Calculated properties

HSE06 predicts that rhombohedral AgIrF₆ (112̄0) (space group R3̄) (outermost layer F, subsurface F, from the bulk band edges) has an ionization potential of 8.63 eV.

HSE06 gives diffusion of silicon-site bismuth via silicon vacancies in Si (singly positive) (remark: r2SCAN's barrier changed by -0.30 eV from the smaller supercell to the larger, so it may not be converged in the cell's size; In r2SCAN, at the lowest form, the triplet lies only +0.11 eV from the closed shell before it relaxes, and it has a path only in the smaller cell) a migration barrier (in all three dimensions) of 1.66 eV.

r2SCAN with HSE06 band edges gives Si on P's site in SrSi7P10 (space group P1) (site 1a at 0.92 0.64 0.16, in the growth that favours it most) a formation energy with Fermi level in mid gap of 1.01 eV.

r2SCAN gives a dilute Bi impurity in B2 HfRh (remark: it replaces Hf) a heat of solution at saturation of 1.26 eV and a change of volume of 9.8 Å³ per solute atom.

HSE06 gives the Mg_Y defect in rhombohedral Y₂Te₃ (space group R3̄m) a transition level above valence band (0/-1) of 0.05 eV and a transition level below conduction band (0/-1) of 1.46 eV.

r2SCAN with HSE06 band edges gives the F_O defect in cubic BaZrO₃ (space group Pm3̄m) (growth conditions most conducive to defect formation) (remark: further charges may be stable) a formation energy with Fermi level in mid gap of -1.37 eV.

r2SCAN gives a random alloy of Cr1.5Ta1.5B4 (space group Immm) a formation energy of -0.54 eV/atom.

r2SCAN with HSE06 band edges gives Co on Mg's site in MgHgSi2P4 (space group I-4) a transition level above valence band (+1/0) of 0.30 eV, a transition level below conduction band (+1/0) of 1.90 eV, a transition level above valence band (0/-1) of 1.50 eV and a transition level below conduction band (0/-1) of 0.70 eV.

HSE06 predicts that Ge on P's site in orthorhombic SiP (space group Cmc21) (site 4a at 0 0.0 0.64) has a transition level above valence band (0/-1) of 0.51 eV and a transition level below conduction band (0/-1) of 1.37 eV.

HSE06 gives the Oᵢ defect in monoclinic ordered Hf₀.₅Zr₀.₅O₂ (space group Pc) (ordered alloy) a transition level above valence band (0/-2) of 2.31 eV and a transition level below conduction band (0/-2) of 3.27 eV.

DD-RSH-CAM gives the Nb_Zr defect in cubic Mg₆ZrO₈ (space group Fm3̄m) (remark: The perfect crystal gains by a distortion that a defect or a carrier set off in another calculation, so it is probably unstable at 0 K, and these numbers are for the undistorted form) a transition level above valence band (+1/0) of 5.23 eV, a transition level below conduction band (+1/0) of 2.90 eV, a transition level above valence band (0/-1) of 6.60 eV, a transition level below conduction band (0/-1) of 1.53 eV, a transition level above valence band (-1/-2) of 7.53 eV and a transition level below conduction band (-1/-2) of 0.60 eV.

r2SCAN+rVV10 predicts that the (011) surface of LiHSO4 (space group P21/c) (ending in HO over O) has a surface energy of 0.36 J/m2.